Relaxed structures from a DFT study of these cases:
- S on Si's site with added H near the interface of HfO2/SiO2 on Si0.75Ge0.25(001) strained to Si
- S on Si's site near the interface of HfO2/SiO2 on Si0.75Ge0.25(001) strained to Si

They can include metastable forms and reference structures, such as a clean host or a free molecule. Learned potentials proposed many of the starting structures, and made any amorphous part.

A periodic cell (Ge22H5Hf33O130SSi99, charge -1), relaxed in r2SCAN:
290
Lattice="10.8885 0 0 0 10.8885 0 1.0626 -0.3853 38.1647" pbc="T T T"
O 2.844 2.795 0.053
O 8.318 8.158 0.102
Si 4.052 3.89 0.216
Si 9.482 9.295 0.198
Si 1.605 1.772 0.331
Si 2.008 7.084 0.299
Si 4.081 9.41 0.28
Si 7.215 7.005 0.403
Si 7.514 1.825 0.487
Si 9.157 3.594 0.484
Ge 2.842 0.082 1.54
Si 0.253 8.168 1.493
Si 8.524 0.075 1.637
Si 5.685 2.806 1.585
Si 3.079 5.532 1.64
Ge 5.6 8.206 1.633
Ge 8.319 5.416 1.728
Ge 0.081 2.78 1.768
Si 4.314 1.413 2.925
Ge 1.571 4.236 3.005
Si 9.822 6.82 2.959
Si 1.528 9.549 2.967
Ge 7.032 9.639 2.977
Si 6.92 4.116 3.118
Si 4.345 6.832 3.113
Si 9.777 1.318 3.176
Si 5.628 0.087 4.367
Si 8.347 2.743 4.416
Ge 2.958 2.764 4.358
Si 0.213 5.54 4.436
Si 2.92 8.23 4.368
Ge 8.42 8.186 4.354
Si 0.272 -0.018 4.471
Si 5.665 5.495 4.51
Si 4.291 9.601 5.748
Si 1.612 1.394 5.795
Si 6.995 1.398 5.764
Si 4.277 4.136 5.794
Si 9.728 4.128 5.763
Si 1.58 6.883 5.762
Si 7.053 6.854 5.819
Si 9.758 9.546 5.783
Si 0.224 2.771 7.115
Si 5.672 8.255 7.121
Ge 8.385 0.037 7.152
Si 2.977 0.07 7.175
Ge 5.626 2.742 7.159
Ge 2.927 5.52 7.171
Si 8.416 5.498 7.177
Ge 11.085 8.176 7.186
Si 9.805 1.398 8.516
Si 1.542 4.128 8.523
Si 4.339 6.907 8.514
Si 4.303 1.394 8.604
Ge 7.014 4.142 8.562
Si 9.731 6.822 8.61
Ge 1.585 9.593 8.567
Si 7.019 9.564 8.556
Si 5.706 0.036 9.941
Ge 8.43 2.711 9.928
Si 2.92 2.82 9.876
Si 11.118 5.473 9.949
Si 5.633 5.563 9.894
Si 11.076 0.036 9.954
Ge 2.987 8.213 9.986
Si 8.367 8.215 9.951
Si 1.624 1.402 11.196
Si 4.132 4.344 11.166
Si 7.167 1.237 11.321
Si 9.736 4.138 11.297
Si 1.557 6.843 11.343
Si 7 6.854 11.303
Si 4.38 9.616 11.334
Si 9.694 9.572 11.375
H 6.702 3.823 11.551
S 5.966 3.037 12.44
Ge 3.111 0.236 12.639
Ge 11.077 2.665 12.557
Ge 8.393 5.529 12.718
Si 2.931 5.551 12.715
Si 11.126 8.241 12.688
Ge 5.677 8.195 12.764
Si 8.33 -0.055 12.861
Ge 1.622 4.015 13.918
Si 1.72 9.642 13.873
Si 9.792 1.296 14.065
Si 9.808 6.869 14.103
Si 7.068 4.127 14.187
Si 4.223 6.883 14.182
Si 4.517 1.409 14.257
Ge 6.997 9.501 14.407
Si 10.963 5.181 15.233
Si 0.576 0.174 15.307
Si 2.708 2.42 15.273
Si 8.743 2.94 15.318
Si 5.83 5.721 15.428
Si 3.255 8.725 15.376
Si 5.013 10.375 15.508
Si 8.248 7.804 15.62
O 1.52 1.411 15.817
O 9.842 4.081 15.805
O 7.063 6.705 15.873
H 0.808 5.788 16.365
O 3.059 3.304 16.607
O 8.181 2.195 16.666
O 11.174 10.213 16.698
O 2.432 8.575 16.837
O 5.129 5.363 16.865
H 5.323 10.64 16.946
O 8.862 8.044 17.142
Si 1.252 9.329 17.67
Si 2.591 3.369 18.137
O 6.468 3.514 18.108
Si 7.863 2.695 18.162
O 10.019 5.891 18.185
O 1.066 3.959 18.274
Si 5.308 4.628 18.276
Si 9.761 7.481 18.368
O 11.184 8.247 18.412
O 9.223 3.446 18.683
O 2.684 1.895 18.779
O 3.823 4.212 18.82
Si 10.497 4.472 18.817
O 1.95 10.242 18.824
O 7.482 1.457 19.111
O 5.939 5.569 19.449
Si 2.05 0.728 19.67
O 8.98 7.714 19.811
O 11.433 1.242 20.043
O 6.657 10.049 20.148
Si 7.524 0.525 20.409
O 10.715 4.722 20.397
O 9.111 0.219 20.644
O 2.899 0.534 21.036
Si 6.37 5.167 20.956
Si 10.384 1.004 21.218
O 7.813 4.514 21.251
Si 9.179 7.966 21.397
Hf 5.987 8.77 21.459
O 5.269 4.135 21.593
O 6.362 6.634 21.678
O 7.047 1.205 21.792
O 3.234 5.735 21.827
O 10.341 8.932 21.776
Hf 9.701 4.439 21.986
O 10.025 2.39 22.066
O 4.137 8.208 22.061
O 7.834 8.542 22.226
O 2.832 3.119 22.322
Si 3.872 4.34 22.345
O 9.311 6.557 22.258
O 1.535 7.676 22.316
O 11.055 0.262 22.5
Si 2.998 7.161 22.535
O 5.388 10.246 22.73
Hf 3.124 1.008 22.933
O 11.275 4.791 23.311
Hf 0.682 9.214 23.291
Hf 7.563 6.606 23.493
O 2.577 9.931 23.457
Hf 6.563 0.828 23.678
O 4.883 1.928 23.732
O 1.581 1.794 23.902
O 3.827 4.57 24.007
O 6.452 4.977 23.983
Hf 10.424 1.52 24.114
O 8.843 4.84 24.122
O 8.395 1.957 24.162
O 3.329 7.177 24.211
O 5.863 7.584 24.212
Hf 1.831 3.807 24.332
Hf 4.43 9.166 24.28
O 11.447 7.809 24.826
Hf 10.414 6.013 24.889
O 8.711 7.431 24.948
O 10.62 10.582 24.895
O 6.208 10.125 25.045
Hf 5.022 5.894 25.145
O 3.704 0.313 25.222
Hf 7.489 3.581 25.171
O 10.985 3.049 25.42
O 1.363 5.459 25.628
O 6.564 1.649 25.696
Hf 4.524 2.174 25.867
O 2.703 2.992 26.061
O 5.572 3.986 26.097
Hf 2.142 7.295 26.169
O 3.701 8.749 26.187
O 6.684 6.251 26.485
O 3.744 5.999 26.669
O 8.589 9.75 26.68
O 9.776 5.978 26.767
Hf 6.806 -0.26 26.906
Hf 8.284 7.566 26.939
Hf 10.509 10.399 26.948
O 1.443 0.754 27.009
O 1.269 9.101 27.028
O 7.982 3.737 27.064
Hf 3.009 10.453 27.059
O 9.911 1.431 27.194
Hf 0.928 2.695 27.315
O 4.678 0.877 27.51
O 6.476 8.803 27.711
Hf 6.497 4.897 28.051
O 1.932 6.885 28.231
O 9.961 7.93 28.174
O 7.252 1.117 28.344
O 10.378 3.895 28.356
Hf 8.865 2.477 28.533
O 2.227 3.775 28.478
O 4.89 3.66 28.626
Hf 3.369 5.454 28.655
O 8.012 6.154 28.707
Hf 9.944 5.837 28.906
O 5.213 6.376 29.006
O 2.761 9.702 29.025
O 10.607 10.316 29.033
Hf 0.822 8.494 29.135
Hf 5.585 1.863 29.359
O 0.913 1.85 29.504
Hf 5.752 8.316 29.544
O 7.289 3.452 29.559
O 5.398 10.474 29.819
O 3.715 1.492 30.05
O 11.056 6.92 30.268
O 9.267 1.864 30.428
Hf 2.345 2.955 30.358
O 2.89 5.097 30.54
O 7.371 8.195 30.518
Hf 10.888 0.474 30.742
Hf 3.593 10.348 30.678
O 9.528 4.652 30.886
O 4.39 8.456 31.042
O 0.909 9.345 31.043
O 5.838 2.491 31.39
Hf 7.917 3.23 31.55
O 1.935 0.841 31.757
O 1.041 3.67 31.809
Si 10.563 4.489 32.108
Si 7.7 8.391 32.088
O 3.489 3.364 32.227
O 7.061 4.918 32.219
O 9.161 7.828 32.35
Hf 11.154 7.854 32.3
O 9.869 0.081 32.432
O 2.382 7.196 32.413
O 7.452 9.938 32.464
Hf 2.5 5.168 32.621
Si 4.822 2.586 32.668
O 7.791 1.69 32.775
O 11.222 5.797 32.775
O 6.487 7.577 32.901
O 3.199 9.823 32.853
O 4.252 1.099 33.03
Si 8.395 0.233 33.078
Si 2.737 0.462 33.146
O 4.713 5.929 33.092
Hf 4.042 7.936 33.115
O 9.736 3.576 33.203
Si 6.364 5.924 33.24
O 5.436 3.307 33.994
O 11.186 8.717 34.08
O 1.914 0.77 34.462
O 2.429 5.185 34.578
O 7.178 5.829 34.648
O 8.245 0.054 34.698
Si 9.965 3.427 34.87
O 3.403 7.597 34.966
O 11.496 2.877 35.19
O 8.771 2.498 35.397
O 9.627 4.909 35.403
O 9.249 7.465 35.377
O 3.477 2.539 35.458
Si 5.104 2.796 35.528
Si 10.746 8.137 35.517
Si 1.946 1.958 35.582
Si 8.48 6.057 35.612
Si 2.427 6.438 35.603
Si 7.793 1.231 35.714
O 6.181 1.559 35.662
O 11.806 6.967 35.865
O 5.439 3.804 36.762
O 10.814 9.217 36.755
O 1.854 1.276 37.043
O 2.84 5.874 37.068
O 7.869 5.99 37.11
O 8.13 0.77 37.21
H 5.795 9.593 37.233
H 10.714 3.634 37.324
O 4.033 7.924 37.956

A periodic cell (Ge22H5Hf33O130SSi99, net moment 1 μB), relaxed in r2SCAN:
290
Lattice="10.8885 0 0 0 10.8885 0 1.0626 -0.3853 38.1647" pbc="T T T"
O 2.844 2.767 0.062
O 8.315 8.132 0.115
Si 4.05 3.865 0.208
Si 9.478 9.27 0.19
Si 1.598 1.749 0.317
Si 2.003 7.058 0.283
Si 4.075 9.387 0.265
Si 7.208 6.978 0.393
Si 7.509 1.8 0.471
Si 9.149 3.57 0.471
Ge 2.833 0.055 1.525
Si 0.248 8.138 1.482
Si 8.52 0.05 1.621
Si 5.681 2.773 1.579
Si 3.074 5.505 1.624
Ge 5.592 8.18 1.618
Ge 8.308 5.386 1.72
Ge 0.071 2.753 1.754
Si 4.305 1.38 2.912
Si 9.815 6.789 2.943
Si 1.522 9.52 2.95
Ge 1.563 4.211 2.982
Ge 7.026 9.613 2.954
Si 6.914 4.08 3.109
Si 4.338 6.803 3.094
Si 9.771 1.288 3.16
Si 5.623 0.05 4.349
Ge 2.942 2.735 4.334
Si 2.912 8.197 4.348
Ge 8.411 8.158 4.33
Si 8.342 2.706 4.404
Si 0.206 5.508 4.416
Si 5.652 5.46 4.488
Si 0.263 10.837 4.452
Si 6.99 1.358 5.747
Si 9.73 4.091 5.742
Si 1.567 6.855 5.74
Si 4.29 9.557 5.726
Si 1.599 1.364 5.772
Si 4.26 4.103 5.772
Si 7.047 6.814 5.785
Si 9.748 9.514 5.764
Si 2.971 0.037 7.137
Ge 8.373 -0.007 7.141
Si 0.201 2.722 7.106
Ge 5.617 2.711 7.125
Ge 2.904 5.484 7.147
Si 8.418 5.468 7.142
Si 5.666 8.2 7.095
Ge 11.074 8.145 7.167
Si 9.769 1.369 8.518
Si 1.501 4.101 8.498
Ge 7.007 4.121 8.509
Si 4.316 6.872 8.485
Si 7.01 9.497 8.527
Ge 1.573 9.578 8.532
Si 4.293 1.361 8.558
Si 9.718 6.793 8.589
Si 2.902 2.786 9.821
Si 5.643 5.532 9.847
Si 5.693 -0.013 9.879
Si 11.068 0.006 9.936
Ge 8.367 2.695 9.918
Si 11.079 5.435 9.943
Ge 2.965 8.19 9.95
Si 8.363 8.169 9.948
Si 4.226 4.219 11.142
Si 1.608 1.393 11.168
Si 7.095 1.211 11.262
Si 9.703 4.078 11.289
Si 1.557 6.804 11.309
Si 6.986 6.797 11.291
Si 4.402 9.555 11.29
Si 9.718 9.52 11.359
H 5.104 3.322 11.925
Ge 3.09 0.161 12.564
Ge 11.072 2.64 12.558
Si 2.985 5.527 12.65
Ge 8.28 5.379 12.713
Si 11.11 8.16 12.696
Si 8.358 -0.048 12.796
Ge 5.692 8.165 12.752
S 6.184 2.227 13.728
Ge 1.603 4.068 13.858
Si 1.69 9.611 13.876
Si 9.767 1.318 14.079
Si 9.733 6.781 14.098
Si 4.223 6.875 14.164
Si 4.343 1.257 14.364
Si 7.06 4.099 14.435
Ge 7.034 9.503 14.351
Si 0.562 0.181 15.298
Si 2.641 2.541 15.286
Si 11.009 5.211 15.268
Si 3.229 8.691 15.384
Si 8.85 2.975 15.458
Si 5.795 5.782 15.516
Si 8.25 7.82 15.632
Si 5.051 10.253 15.552
O 1.57 1.396 15.749
O 10.02 4.043 15.928
O 7.029 6.774 15.921
H 0.907 5.88 16.329
O 3.011 3.38 16.62
O 11.204 10.244 16.702
O 8.315 2.158 16.772
O 2.419 8.564 16.84
O 5.06 5.466 16.935
H 5.344 10.571 16.98
O 8.891 8.077 17.129
Si 1.262 9.35 17.691
O 6.508 3.588 17.97
Si 7.878 2.743 18.217
Si 2.593 3.392 18.18
O 10.046 5.926 18.162
O 1.08 3.995 18.328
Si 5.326 4.651 18.299
Si 9.767 7.508 18.38
O 11.182 8.285 18.427
O 2.685 1.891 18.744
O 9.22 3.511 18.753
O 3.861 4.183 18.847
O 1.985 10.254 18.825
Si 10.508 4.527 18.861
O 7.388 1.574 19.195
O 5.981 5.552 19.472
Si 2.074 0.74 19.684
O 8.97 7.727 19.806
O 0.571 1.255 20.049
O 6.653 10.089 20.152
Si 7.519 0.561 20.435
O 10.727 4.817 20.425
O 9.12 0.274 20.571
O 2.931 0.56 21.038
Si 6.386 5.186 20.997
Si 10.384 1.032 21.209
O 7.824 4.528 21.283
Si 9.182 7.99 21.397
Hf 5.989 8.81 21.482
O 5.277 4.153 21.612
O 6.374 6.666 21.683
O 10.358 8.952 21.736
O 7.09 1.198 21.845
O 3.243 5.753 21.826
O 10.034 2.42 22.05
Hf 9.711 4.465 22.014
O 4.14 8.228 22.043
O 7.846 8.58 22.227
O 2.846 3.133 22.328
O 9.311 6.588 22.263
O 1.541 7.693 22.309
Si 3.877 4.36 22.358
O 11.021 0.274 22.496
Si 3.004 7.181 22.531
O 5.372 10.282 22.747
Hf 3.148 1.025 22.951
O 11.287 4.812 23.322
Hf 0.681 9.228 23.282
Hf 7.572 6.641 23.508
O 2.57 9.95 23.452
Hf 6.572 0.84 23.721
O 4.898 1.955 23.756
O 1.584 1.802 23.891
O 3.827 4.597 24.015
O 6.462 5.008 23.982
Hf 10.427 1.531 24.117
O 8.853 4.864 24.123
O 8.405 1.983 24.175
O 3.335 7.203 24.207
O 5.867 7.615 24.21
Hf 1.837 3.817 24.341
Hf 4.424 9.189 24.294
O 11.456 7.823 24.82
Hf 10.422 6.031 24.903
O 10.623 10.593 24.893
O 8.723 7.454 24.96
Hf 5.03 5.917 25.146
O 6.211 10.135 25.063
O 3.709 0.326 25.218
Hf 7.495 3.604 25.175
O 10.994 3.06 25.42
O 1.37 5.472 25.638
O 6.576 1.662 25.719
Hf 4.535 2.191 25.889
O 2.71 2.999 26.063
O 5.578 4.003 26.088
Hf 2.147 7.308 26.172
O 3.706 8.763 26.195
O 6.692 6.259 26.483
O 3.751 6.015 26.669
O 8.591 9.762 26.691
O 9.781 5.986 26.775
Hf 6.804 -0.259 26.93
Hf 10.51 10.411 26.949
O 1.445 0.764 27.005
Hf 8.286 7.578 26.952
O 1.268 9.108 27.029
O 7.988 3.748 27.067
Hf 3.008 10.463 27.066
O 9.915 1.442 27.194
Hf 0.928 2.702 27.319
O 4.684 0.872 27.514
O 6.485 8.796 27.718
Hf 6.5 4.903 28.051
O 1.937 6.894 28.232
O 9.96 7.934 28.187
O 7.26 1.119 28.358
O 10.381 3.902 28.361
Hf 8.867 2.484 28.537
O 2.231 3.778 28.477
O 4.895 3.649 28.604
Hf 3.366 5.459 28.651
O 8.01 6.16 28.71
Hf 9.943 5.841 28.914
O 5.213 6.37 29.007
O 2.758 9.71 29.026
O 10.609 10.323 29.031
Hf 0.822 8.499 29.137
Hf 5.59 1.868 29.362
O 0.915 1.853 29.501
Hf 5.755 8.308 29.548
O 7.288 3.458 29.561
O 5.402 10.465 29.814
O 3.72 1.492 30.051
O 11.061 6.921 30.272
O 9.27 1.871 30.431
Hf 2.348 2.953 30.356
O 2.899 5.095 30.537
O 7.372 8.183 30.522
Hf 10.89 0.476 30.741
Hf 3.6 10.347 30.676
O 9.525 4.656 30.888
O 4.389 8.451 31.042
O 0.904 9.347 31.044
O 5.839 2.492 31.39
Hf 7.918 3.23 31.551
O 1.936 0.841 31.753
O 1.041 3.673 31.803
Si 10.563 4.489 32.106
Si 7.698 8.387 32.091
O 3.487 3.361 32.227
O 7.06 4.917 32.219
Hf 11.151 7.852 32.296
O 9.867 0.078 32.428
O 2.379 7.195 32.413
O 9.158 7.826 32.359
O 7.448 9.936 32.456
Hf 2.499 5.167 32.612
Si 4.82 2.584 32.665
O 7.79 1.689 32.779
O 11.22 5.796 32.778
O 6.484 7.576 32.907
O 3.199 9.82 32.852
O 4.252 1.097 33.032
Si 8.392 0.229 33.069
Si 2.737 0.459 33.141
O 4.709 5.926 33.09
Hf 4.04 7.934 33.114
O 9.737 3.569 33.2
Si 6.359 5.922 33.237
O 5.433 3.304 33.994
O 11.188 8.708 34.083
O 1.912 0.764 34.457
O 2.425 5.17 34.573
O 7.172 5.821 34.648
O 8.245 0.042 34.691
Si 9.963 3.416 34.863
O 3.4 7.586 34.968
O 11.492 2.869 35.194
O 8.772 2.486 35.401
O 9.624 4.896 35.404
O 9.247 7.453 35.384
O 3.475 2.529 35.466
Si 5.102 2.783 35.52
Si 10.745 8.121 35.512
Si 1.942 1.95 35.574
Si 8.476 6.044 35.603
Si 2.424 6.423 35.593
Si 7.791 1.218 35.701
O 6.178 1.548 35.658
O 11.805 6.954 35.872
O 5.437 3.785 36.764
O 10.808 9.199 36.757
O 1.848 1.262 37.037
O 2.836 5.849 37.059
O 7.864 5.968 37.105
O 8.121 0.749 37.201
H 5.792 9.572 37.222
H 10.715 3.622 37.321
O 4.024 7.902 37.953

A periodic cell (Ge22H5Hf33O130SSi99, charge +1), relaxed in r2SCAN:
290
Lattice="10.8885 0 0 0 10.8885 0 1.0626 -0.3853 38.1647" pbc="T T T"
O 2.852 2.758 0.088
O 8.323 8.125 0.14
Si 4.058 3.855 0.201
Si 9.486 9.262 0.18
Si 1.602 1.74 0.308
Si 2.012 7.047 0.266
Si 4.089 9.379 0.252
Si 7.216 6.968 0.384
Si 7.517 1.792 0.456
Si 9.161 3.561 0.46
Ge 2.843 0.045 1.518
Si 0.26 8.128 1.473
Si 8.527 0.045 1.613
Si 5.693 2.763 1.579
Si 3.082 5.498 1.618
Ge 5.6 8.172 1.616
Ge 8.315 5.37 1.716
Ge 0.076 2.744 1.753
Si 4.315 1.364 2.904
Si 9.824 6.776 2.925
Si 1.534 9.508 2.939
Ge 7.035 9.608 2.941
Ge 1.572 4.202 2.969
Si 6.926 4.069 3.108
Si 4.347 6.793 3.086
Si 9.775 1.279 3.154
Ge 2.951 2.724 4.327
Ge 8.422 8.148 4.315
Si 2.921 8.185 4.345
Si 5.63 0.033 4.353
Si 8.356 2.697 4.409
Si 0.212 5.495 4.411
Si 0.272 10.823 4.439
Si 5.661 5.451 4.484
Si 6.998 1.345 5.739
Si 9.747 4.084 5.746
Si 1.573 6.842 5.731
Si 4.294 9.536 5.73
Si 9.764 9.496 5.745
Si 1.607 1.349 5.755
Si 4.27 4.089 5.76
Si 7.06 6.808 5.771
Si 2.967 0.019 7.13
Ge 8.385 -0.028 7.124
Si 0.233 2.712 7.11
Ge 5.623 2.701 7.126
Si 8.431 5.471 7.135
Si 5.673 8.166 7.104
Ge 2.911 5.462 7.15
Ge 11.084 8.131 7.172
Si 4.296 1.338 8.538
Si 9.793 1.344 8.483
Si 1.527 4.095 8.519
Ge 7.025 4.114 8.486
Si 4.309 6.836 8.5
Si 7.03 9.468 8.505
Ge 1.577 9.562 8.533
Si 9.729 6.784 8.593
Si 5.694 -0.052 9.836
Si 11.064 -0.004 9.938
Ge 8.409 2.685 9.87
Si 2.938 2.751 9.863
Si 5.666 5.48 9.899
Si 11.089 5.422 9.958
Ge 2.976 8.173 9.965
Si 8.366 8.162 9.954
Si 7 1.311 11.195
Si 1.589 1.383 11.176
Si 4.22 4.212 11.162
Si 9.697 4.069 11.286
Si 1.559 6.799 11.313
Si 6.987 6.805 11.305
Si 4.408 9.55 11.288
Si 9.666 9.565 11.363
H 5.981 2.333 11.664
Ge 3.078 0.152 12.55
Ge 11.059 2.638 12.571
Ge 8.269 5.369 12.71
Si 3.003 5.492 12.7
Si 11.08 8.184 12.713
Si 8.253 0.048 12.813
Ge 5.685 8.166 12.767
Ge 1.565 4.078 13.879
Si 1.665 9.628 13.88
Si 9.727 1.345 14.089
Si 9.701 6.801 14.102
Si 4.211 6.886 14.183
S 6.228 2.134 14.296
Si 4.262 1.26 14.368
Si 7.036 4.132 14.443
Ge 6.987 9.539 14.364
Si 0.514 0.187 15.311
Si 2.58 2.548 15.32
Si 10.998 5.26 15.285
Si 3.18 8.683 15.394
Si 8.851 3.022 15.488
Si 5.786 5.808 15.546
Si 4.979 10.256 15.562
Si 8.232 7.859 15.651
O 1.479 1.429 15.77
O 10.026 4.085 15.937
O 6.993 6.837 15.924
H 0.915 5.933 16.326
O 2.985 3.393 16.63
O 11.17 10.228 16.695
O 8.351 2.198 16.799
O 2.371 8.546 16.838
O 5.052 5.477 16.951
H 5.28 10.584 16.984
O 8.887 8.095 17.134
Si 1.235 9.354 17.705
O 6.52 3.612 17.974
Si 7.885 2.766 18.247
Si 2.584 3.406 18.202
O 10.039 5.941 18.16
O 1.077 4.022 18.344
Si 5.329 4.661 18.32
Si 9.747 7.518 18.402
O 11.158 8.303 18.453
O 2.673 1.899 18.743
O 9.223 3.534 18.785
O 1.98 10.273 18.803
O 3.862 4.186 18.853
Si 10.508 4.555 18.89
O 7.381 1.584 19.196
O 5.976 5.571 19.482
Si 2.065 0.748 19.69
O 8.941 7.731 19.814
O 0.561 1.256 20.045
O 6.643 10.097 20.15
Si 7.51 0.567 20.439
O 10.73 4.864 20.444
O 9.112 0.282 20.563
O 2.925 0.558 21.035
Si 6.385 5.199 21.009
Si 10.374 1.038 21.209
O 7.823 4.535 21.278
Si 9.171 8.001 21.408
Hf 5.983 8.822 21.491
O 5.276 4.162 21.613
O 6.377 6.679 21.691
O 10.359 8.955 21.721
O 7.083 1.205 21.847
O 3.24 5.756 21.824
O 10.03 2.432 22.042
Hf 9.704 4.475 22.027
O 4.136 8.231 22.038
O 7.841 8.6 22.237
O 2.848 3.134 22.324
O 9.3 6.599 22.271
O 1.537 7.698 22.305
Si 3.875 4.365 22.359
O 11.005 0.278 22.495
Si 3 7.185 22.53
O 5.358 10.294 22.75
Hf 3.148 1.028 22.954
O 11.285 4.819 23.325
Hf 0.676 9.23 23.279
O 2.562 9.955 23.45
Hf 7.567 6.654 23.522
Hf 6.568 0.845 23.726
O 4.895 1.962 23.761
O 1.579 1.806 23.886
O 3.822 4.601 24.015
O 6.46 5.015 23.981
Hf 10.423 1.533 24.12
O 8.851 4.87 24.123
O 8.402 1.99 24.173
O 3.331 7.208 24.206
O 5.861 7.623 24.214
Hf 1.834 3.821 24.342
Hf 4.416 9.195 24.298
O 11.454 7.825 24.817
Hf 10.421 6.035 24.908
O 10.62 10.596 24.893
O 8.724 7.461 24.967
Hf 5.025 5.921 25.146
O 6.208 10.139 25.062
O 3.705 0.329 25.216
Hf 7.491 3.609 25.176
O 10.991 3.064 25.419
O 1.368 5.474 25.64
O 6.574 1.666 25.721
Hf 4.532 2.196 25.892
O 2.706 3.001 26.062
O 5.574 4.007 26.087
Hf 2.143 7.312 26.172
O 3.702 8.766 26.197
O 6.692 6.259 26.481
O 3.748 6.019 26.669
O 8.588 9.764 26.694
O 9.778 5.985 26.779
Hf 6.8 -0.26 26.931
Hf 10.507 10.413 26.947
O 1.441 0.767 27.006
Hf 8.283 7.581 26.958
O 1.263 9.109 27.029
O 7.985 3.748 27.068
Hf 3.004 10.467 27.067
O 9.912 1.445 27.191
Hf 0.924 2.705 27.317
O 4.681 0.873 27.514
O 6.485 8.793 27.718
Hf 6.496 4.904 28.05
O 1.931 6.894 28.233
O 9.956 7.933 28.191
O 7.257 1.117 28.358
O 10.377 3.901 28.365
Hf 8.863 2.484 28.535
O 2.229 3.778 28.478
O 4.892 3.645 28.602
Hf 3.361 5.461 28.648
O 8.006 6.158 28.713
Hf 9.939 5.84 28.913
O 5.209 6.368 29.007
O 2.753 9.708 29.024
O 10.606 10.323 29.031
Hf 0.819 8.5 29.134
Hf 5.587 1.867 29.358
O 0.913 1.852 29.504
Hf 5.755 8.305 29.547
O 7.283 3.455 29.561
O 5.397 10.457 29.809
O 3.72 1.487 30.056
O 11.057 6.921 30.277
O 9.265 1.869 30.433
Hf 2.348 2.95 30.353
O 2.898 5.095 30.538
O 7.373 8.18 30.524
Hf 10.887 0.476 30.739
Hf 3.597 10.342 30.672
O 9.521 4.652 30.894
O 4.388 8.446 31.044
O 0.906 9.347 31.043
O 5.841 2.484 31.393
Hf 7.916 3.225 31.546
O 1.936 0.84 31.757
O 1.042 3.672 31.803
Si 10.563 4.486 32.107
Si 7.697 8.388 32.092
O 3.488 3.36 32.227
O 7.061 4.912 32.224
Hf 11.149 7.848 32.285
O 9.868 0.074 32.43
O 2.377 7.194 32.415
O 9.156 7.83 32.37
O 7.443 9.937 32.456
Hf 2.498 5.166 32.603
Si 4.819 2.581 32.662
O 7.792 1.691 32.792
O 11.218 5.794 32.781
O 6.484 7.575 32.91
O 3.203 9.819 32.855
O 4.251 1.101 33.048
Si 8.393 0.227 33.065
Si 2.739 0.456 33.14
O 4.709 5.923 33.093
Hf 4.041 7.932 33.105
O 9.745 3.563 33.207
Si 6.358 5.921 33.234
O 5.433 3.302 33.995
O 11.198 8.698 34.084
O 1.915 0.76 34.462
O 2.42 5.161 34.572
O 8.249 0.035 34.691
O 7.172 5.82 34.651
Si 9.967 3.411 34.861
O 3.403 7.582 34.972
O 11.494 2.866 35.21
O 8.781 2.482 35.417
O 9.627 4.888 35.414
O 9.252 7.447 35.398
O 3.478 2.526 35.486
Si 5.105 2.777 35.513
Si 10.754 8.111 35.506
Si 1.945 1.947 35.57
Si 8.48 6.037 35.595
Si 2.427 6.417 35.581
Si 7.794 1.214 35.691
O 6.182 1.546 35.665
O 11.813 6.951 35.893
O 5.442 3.776 36.768
O 10.809 9.193 36.757
O 1.85 1.257 37.04
O 2.847 5.836 37.053
O 7.868 5.961 37.105
O 8.118 0.738 37.199
H 5.81 9.565 37.215
H 10.74 3.633 37.323
O 4.036 7.895 37.956
